bcc Mo(110) / AlNi-terminated Cmmm Ni5Al3(001) junction, stacking listed from the bottom, 14:4 coincidence supercell, up to 2.4% strain, close-packed rows aligned by r2SCAN meta-GGA (remark: this method missed its lab check; an idealized interface; it has moments that may be an artifact) -> work of adhesion (between the lower Mo and the upper Ni5Al3) 4.23 J/m²
the hcp Ru(0001) / fcc Al(111) junction, listed from the bottom up, strained by up to 2.2%, close-packed rows parallel by DFT (PBEsol) (remark: the same calculation in r2SCAN missed its lab check; an idealized interface) -> work of adhesion (between the lower Ru and the upper Al) 5.00 J/m²
coincidence interface of B20 CoSi(001) with Ta-terminated WC-type TaN(0001), periodic interface cell with 8:21 surface cells, 0° between the lattices, TaN strain -0.5% × -1.5% by DFT (PBEsol) (remark: the same calculation in r2SCAN missed its lab check; an idealized interface; the interface was relaxed in a higher electronic state; its electronic or magnetic state is unsure) -> work of adhesion 4.50 J/m²
C11b WSi2(110) / 4 atomic planes of rock-salt TiN(001) / C11b WSi2(110) junction, written from the bottom layer up, lattice-matched with 6:12:6 surface cells, strains up to 2.3%, close-packed rows misoriented by 3° at the lower interface and 3° at the upper by r2SCAN meta-GGA (remark: this method missed its lab check; an idealized interface) -> work of adhesion (between the TiN and the upper WSi2) 1.38 J/m²
hcp Ru(0001) / W-terminated W5Si3-type W5Si3(110) junction, bottom layer named first, 16:3 surface-cell coincidence, residual strain ≤ 0.9%, close-packed rows at 9° to those of the preceding crystal by RPBE (remark: the same calculation in r2SCAN missed its lab check; an idealized interface; a lower structure may exist) -> work of adhesion (between the lower Ru and the upper W5Si3) 4.66 J/m²
the bcc Mo(110) / D022 Al3Ti(112) junction, listed from the bottom up, matched at 12:3 surface cells, strained by up to 0.8%, close-packed rows parallel by DFT (PBEsol) (remark: the same calculation in r2SCAN missed its lab check; an idealized interface) -> work of adhesion (between the lower Mo and the upper Al3Ti) 4.36 J/m²
C54 TiSi2(001) / 7 atomic planes of N-terminated rock-salt TiN(111) / bcc Mo(110) junction, lowest layer first, 2D unit cells matched 7:18:20, largest strain 3.1%, 15° then 0° between close-packed rows of neighboring crystals, shortest axis a, longest axis c by DFT (PBEsol) (remark: the same calculation in r2SCAN missed its lab check; an idealized interface; a lower structure may exist) -> work of adhesion (between the lower TiSi2 and the TiN) 3.54 J/m², work of adhesion (between the TiN and the upper Mo) 5.60 J/m²
the coincidence interface of RuAl(110) with N-terminated TiN(111), matched at 13:21 surface cells, rotated by 11.3°, TiN strained by 1.7% and -1.2% by r2SCAN meta-GGA (remark: this method missed its lab check; an idealized interface) -> work of adhesion 2.64 J/m²
the C11b MoSi2(110) / one sheet of h-BN / C11b MoSi2(110) junction, listed from the bottom up, matched at 1:3:1 surface cells, strained by up to 2.2%, close-packed rows parallel, taking the sheet's zigzag rows by vdW-DF-cx (remark: the same calculation in r2SCAN missed its lab check; an idealized interface) -> work of adhesion (between the h-BN and the upper MoSi2) 0.94 J/m²
bcc Mo(110) / 4 atomic planes of W2N (fcc metal with ordered N in half of its octahedral holes)(001) / bcc Mo(110) junction, written from the bottom layer up, lattice-matched with 8:3:8 surface cells, strains up to 2.6%, close-packed rows misoriented by 8° at the lower interface and 8° at the upper by r2SCAN meta-GGA (remark: this method missed its lab check; an idealized interface; a layer is distorted or partly rebuilt; a lower structure may exist) -> work of adhesion (between the W2N and the upper Mo) 4.86 J/m²
FCC Cu (111)/BCC Nb (110) (4 atomic layers)/FCC Cu (111) stack, bottom layer first, near-coincidence cell with 14, 10 and 14 surface unit cells, strain no more than 2.1%, twist angles between neighbouring crystals' close-packed directions θ1 = 9°, θ2 = 9°, parallel lead orientations (no twin) by RPBE (remark: the same calculation in r2SCAN missed its lab check; an idealized interface) -> work of adhesion (between the Nb and the upper Cu) 2.53 J/m²
hcp Ru(0001) / 4 atomic planes of CsCl-type RuAl(110) / hcp Ru(0001) junction, bottom → top, 15:8:15 surface cells, ε_max = 2.6%, close-packed rows ∥ by DFT (PBEsol) (remark: the same calculation in r2SCAN missed its lab check; an idealized interface) -> work of adhesion (between the RuAl and the upper Ru) 4.95 J/m²